{"formula": "MnPtNi2", "sg": "P4/mmm", "case": "at 2.5 GPa", "xc": "optB88-vdW", "density of states within about 0.2 eV of the Fermi level [states/eV per atom]": 1.021, "mean Fermi velocity [10⁵ m/s]": 2.800, "spin polarisation near the Fermi level [%]": 11.23, "largest spin moment on one atom [μB]": 3.316}
{"formula": "FeCo4AgGa2", "sg": "P4/mmm", "case": "lattice fixed to that of FeRh4AgGa2", "xc": "DFT (PBEsol)", "calculated band gap [eV]": 0.0}
{"formula": "NaLiV2Se3S", "sg": "C2/m", "case": "(001) biaxial strain, ε = +1.5%", "xc": "GW (G₀W₀@HSE06)", "calculated smallest direct gap [eV]": 1.120}
{"formula": "RbCrSe2", "sg": "R-3m", "case": "spins up-up-down-down", "xc": "HSEsol", "largest spin moment on one atom [μB]": 3.104}
{"formula": "V3Te2Se4", "sg": "Cm", "xc": "rev-vdW-DF2", "volume [Å³ per atom]": 21}
{"formula": "CdSn4Se5", "sg": "I4/m", "xc": "HSE06 hybrid DFT", "calculated smallest direct gap [eV]": 0.517}
{"formula": "triclinic CaGe2O5", "xc": "LC-ωPBE", "calculated smallest direct gap [eV]": 10.37}
{"formula": "AgGaTe2", "sg": "I-42d", "xc": "MN15", "calculated smallest direct gap [eV]": 2.219, "experimental value": "band gap = 1.32 eV (chalcopyrite, direct)"}
{"formula": "NaNbO2", "sg": "P-6m2", "xc": "HSE06 hybrid DFT", "mean electron mass [electron masses]": 0.90}
{"formula": "PtPd2Cu9", "sg": "I4/mmm", "case": "ordered I4/mmm structure with 56% unlike-atom pairs", "xc": "N12", "remark": "doubtful: it includes the strain energy of another functional's geometry", "energy relative to the P4/mmm order [meV/atom]": -1.759}
{"formula": "K2AgAuS2", "sg": "C2/m", "xc": "DFT-LDA", "hole mass (harmonic mean over directions) [m_e]": 0.791, "shear modulus (Hill average) [GPa]": 11.79, "Young's modulus (Hill average) [GPa]": 30.81, "Poisson's ratio (Hill average)": 0.307, "longitudinal speed of sound in a polycrystal [km/s]": 2.889}
{"formula": "Ba8Cu3Pd3Zn2", "sg": "P1", "xc": "HSE06 hybrid DFT", "volume [Å³ per atom]": 34}
{"formula": "KCN5O2", "sg": "Cc", "case": "(001) biaxial strain, ε = -0.5%", "xc": "HSE06 hybrid DFT", "calculated band gap [eV]": 4.3}
{"formula": "Fe3As2O8", "sg": "P-1", "case": "(001) biaxial strain, ε = -2%", "xc": "HSE06 hybrid DFT", "net moment [μB per atom]": 0.9}
{"formula": "InAlPSb", "sg": "P21/m", "case": "(001) biaxial strain, ε = -2%", "xc": "DFT (PBEsol)", "volume [Å³ per atom]": 21}
{"formula": "CaMnCl6", "sg": "R-3", "xc": "r2SCAN meta-GGA", "energy of formation [eV per atom]": -1.7}
{"formula": "Cu2AlBS4", "sg": "Fmm2", "xc": "HSE06 hybrid DFT", "volume [Å³ per atom]": 16}
{"formula": "beta-ZrSi", "sg": "Cmcm", "case": "+1.5% uniaxial strain along [100]", "xc": "PET-OMAD-S (machine-learned potential)", "energy relative to the unstrained cell [meV/atom]": 1.761, "uniaxial stress, positive in tension [GPa]": 2.184}
{"formula": "Ga2STe2", "sg": "R-3m", "case": "on the lattice of Sb2STe2", "xc": "vdW-DF2", "density of states within about 0.2 eV of the Fermi level [states/eV per atom]": 0.849}
{"formula": "KAuH3", "sg": "I4/mmm", "xc": "vdW-DF2", "elastic Debye temperature [K]": 191.5}
{"formula": "Zr2Fe2Ir4CoNi3Ga4", "sg": "Fmm2", "xc": "BLYP", "net moment [μB per atom]": 0.4}
{"formula": "Sn2H6Cl5SeTa", "sg": "Cmc21", "xc": "HSE06+D3", "calculated band gap [eV]": 3.4}
{"formula": "Fe3PtPdNi7", "sg": "Fmmm", "case": "ordered Fmmm structure with 100% unlike-atom pairs", "xc": "EAM (force field)", "shear modulus (Hill average) [GPa]": 59.98, "Young's modulus (Hill average) [GPa]": 160.8, "highest zone-centre vibration of the computed cell [cm⁻¹]": 304.4, "energy relative to the Pmm2 order [meV/atom]": 5.436, "Poisson's ratio (Hill average)": 0.341, "longitudinal speed of sound in a polycrystal [km/s]": 4.863}
{"formula": "VAu4", "sg": "C2/m", "case": "shear strain of +1.2% between the [010] and [100] directions", "xc": "r2SCAN meta-GGA", "density of states within about 0.4 eV of the Fermi level [states/eV per atom]": 0.450, "energy relative to the unstrained cell [meV/atom]": 0.485, "shear stress [GPa]": 0.760}